{"formula": "rhombohedral Ga₅In₃P₂As₆", "sg": "R3m", "case": "biaxial ε∥ = +0.8%, (0001) plane", "xc": "DFT-PBEsol", "remark": "without LO-TO splitting", "highest-frequency Γ mode without LO–TO splitting [cm-1]": 346}
{"formula": "monoclinic AgNaF₂", "sg": "P2₁/m", "case": "-1% [100] uniaxial strain", "xc": "DFT (r2SCAN)", "remark": "without LO-TO splitting", "highest-frequency Γ mode without LO–TO splitting [cm-1]": 314}
{"formula": "δ′-NbN", "sg": "P63/mmc", "case": "at 10 GPa", "xc": "DFT (r2SCAN)", "remark": "without LO-TO splitting", "highest-frequency Γ mode without LO–TO splitting [cm-1]": 694}
{"formula": "RbKAuBi", "sg": "Ama2", "xc": "SevenNet-0 (machine-learned potential)", "remark": "without LO-TO splitting", "highest-frequency Γ mode without LO–TO splitting [cm-1]": 158}
{"formula": "tetragonal InZnRh₂", "sg": "P4/mmm", "xc": "HSE12s", "remark": "without LO-TO splitting", "highest-frequency Γ mode without LO–TO splitting [cm-1]": 214}
{"formula": "LaZrCo2Si2", "sg": "P-3m1", "case": "-3% biaxial strain in the (0001) plane", "xc": "DFT-PBEsol", "remark": "without LO-TO splitting", "highest-frequency Γ mode without LO–TO splitting [cm-1]": 370}
{"formula": "monoclinic Al₄GeO₈", "sg": "C2/m", "xc": "DFT (r2SCAN)", "remark": "without LO-TO splitting", "highest-frequency Γ mode without LO–TO splitting [cm-1]": 910}
{"formula": "Pd3Cu2Ge", "sg": "Cmmm", "case": "-3% uniaxial strain along [010], other dimensions held", "xc": "DFT-PBEsol", "remark": "without LO-TO splitting", "highest-frequency Γ mode without LO–TO splitting [cm-1]": 245}
{"formula": "cubic AgLiS", "sg": "F4̄3m", "xc": "DFT-PBEsol", "remark": "without LO-TO splitting", "highest-frequency Γ mode without LO–TO splitting [cm-1]": 267}
{"formula": "C40 TiSi2", "sg": "P6222", "xc": "DFT (LDA)", "remark": "without LO-TO splitting", "highest-frequency Γ mode without LO–TO splitting [cm-1]": 395}
{"formula": "hexagonal Ru₂Si", "sg": "P6̄2m", "xc": "DFT (r2SCAN)", "remark": "without LO-TO splitting", "highest-frequency Γ mode without LO–TO splitting [cm-1]": 465}
{"formula": "trigonal In₂Zr₃Hf", "sg": "P3̄m1", "xc": "HSEsol", "remark": "without LO-TO splitting", "highest-frequency Γ mode without LO–TO splitting [cm-1]": 218}